Computed values

(010) Mg4La2PtAg surface (Amm2, orthorhombic), slab thickness = 4.4 Å by HSE06 hybrid DFT → average DOS within approximately ±0.2 eV of the Fermi level 0.620 states/eV per atom
KNaPb2Br6 (R3, rhombohedral), Pb-site Sb (site 1 of 2), substituted fraction x = 1/6 by optB88-vdW → total spin magnetic moment of the cell 1 Bohr magnetons, maximum local spin moment 0.284 Bohr magnetons
Mg2HfCu9 (R-3m), Co substituting for Cu (site 1 of 3), 1 in 36 by DFT (PBEsol) → unit-cell parameter a 4.843 Å, c-axis length 23.85 Å, doped-site bond distance d_avg, averaged over the 6 nearest neighbours 2.408 Å, relative variation of the volume per atom -0.317 %
AgNiTe2 (R-3m), Pb substituting for Ag, 1 in 7 by HSE06 hybrid DFT (remark: doubtful) → substitutional energy 0.10 eV
TaMo2CrN2 (P4mm, tetragonal), N-site S (next to 4 Cr, 1 Mo and 1 Ta), substituted fraction x = 1/8 by r2SCAN meta-GGA → average DOS within approximately ±0.4 eV of the Fermi level 0.382 states/eV per atom, spin polarization around the Fermi energy 16.21 %, total spin magnetic moment of the cell 9.272 Bohr magnetons, maximum local spin moment 2.557 Bohr magnetons
Ta3Mo (Fm-3m, cubic) by r2SCAN meta-GGA → average DOS within approximately ±0.2 eV of the Fermi level 1.041 states/eV per atom, mean carrier speed at the Fermi energy 6.209 10⁵ m/s
Bi5SbS4Te5 (Cm, monoclinic) by PET-OMat-S+D3(BJ) (machine-learned potential) → compression modulus 33 GPa
Na2CaP2O7 (P-1, triclinic), neutral P monovacancy (site 1 of 2), 48-atom supercell by HSE06 hybrid DFT → calculated gap between the highest occupied and lowest unoccupied levels 2.785 eV, total spin magnetic moment of the cell 5 Bohr magnetons, maximum local spin moment 1.487 Bohr magnetons
Ta3MoN2 (P3m1, trigonal) by r2SCAN meta-GGA → unit-cell parameter a 3.069 Å, c-axis length 9.626 Å
Mn2HfWO8 (Cmmm, orthorhombic) by PBEsol+DMFT (remark: not the ground state) → maximum long-time d-shell magnetic moment in the paramagnetic phase 3.861 Bohr magnetons, highest instantaneous on-site magnetic moment of the d electrons 3.945 Bohr magnetons
Ba4SiGe (R-3m, rhombohedral) by DFT (PBEsol) → volume per atom 40.2 Å³/atom
BaMg2AgGa (I4mm, tetragonal) by r2SCAN meta-GGA (remark: without LO-TO splitting) → maximum zone-center phonon frequency (no LO-TO splitting) 228 cm^-1
PtSe2 (R-3m, rhombohedral), Pt-site Bi, substituted fraction x = 1/8 by r2SCAN+rVV10+SOC (remark: doubtful: it includes the strain energy of another functional's geometry) → substitutional energy 1.49 eV
Sc6Sn2O (P-3m1, trigonal), neutral Sc on the Sn site, 27-atom simulation cell, with respect to the elemental phases by r2SCAN-L (remark: doubtful: it includes the strain energy of another functional's geometry) → defect formation enthalpy ΔHf 1.99 eV
ilmenite-type ZnSnO3 (R-3, rhombohedral), Zn-site As, substituted fraction x = 1/8 by DFT (PBEsol) → substitutional energy 2.78 eV
Hf5Cu3 (P4/mmm, tetragonal), neutral Cu monovacancy (13-fold site), 32-atom supercell by DFT (PBEsol) → average DOS within approximately ±0.4 eV of the Fermi level 0.773 states/eV per atom
La2Pd2Au3 (C2/m, monoclinic) by DFT-LDA → average DOS within approximately ±0.2 eV of the Fermi level 0.449 states/eV per atom
YSc4In3N8 (C2/m, monoclinic), N-site C (next to 2 In, 2 Sc and 2 Y), substituted fraction x = 1/16 by HSE06 hybrid DFT (remark: doubtful: the run may have ended in a false, metastable or unconverged electronic or spin state) → substitutional energy 3.99 eV
rhombohedral Al4C3, C-site Se (5-fold site), substituted fraction x = 1/27 by PBEsol+D3(BJ) (remark: doubtful: it includes the strain energy of another functional's geometry) → substitutional energy 2.49 eV
GeSi8C (Imm2, orthorhombic) by SOGGA → average DOS within approximately ±0.4 eV of the Fermi level 0.082 states/eV per atom
Hf2Pt2S3Se5 (P3m1, trigonal), neutral interstitial O atom, 48-atom simulation cell, with respect to the elemental phases by DFT (PBEsol) (remark: doubtful: it includes the strain energy of another functional's geometry) → defect formation enthalpy ΔHf -1.71 eV
CSiGe2 (Pmn21, orthorhombic) by DFT (PBEsol) → volume per atom 16.2 Å³/atom
(110) Ti4FeRh surface (P4/mmm, tetragonal), slab thickness = 8.5 Å by vdW-DF2 → workfunction 4.40 eV
Y3Ta6ON11 (Cm, monoclinic), distant pair by HSE06 hybrid DFT (remark: doubtful: it includes the strain energy of another functional's geometry) → pair interaction energy E_int (negative values indicate attraction) 1.243 eV